First-principles data

Q: What does r²SCAN give for the neutral V_N defect (next to 1 Al and 5 Ta) in tetragonal tantalum molybdenum aluminum nitride (Ta2MoAlN2) (P4/nmm, No. 129) (48-atom supercell)?
A: The mean density of states in a window of roughly ±0.4 eV centred on E_F is 0.324 states/eV per atom.

Q: What does PBEsol+DMFT give for a neutral Co vacancy (site 2 of 2) in Co2PdNi (I-4m2) (32-atom cell)?
A: The largest lasting magnetic moment of any d shell in the paramagnetic regime is 1.647 μ_B and the largest instantaneous d-electron local moment is 1.881 μ_B.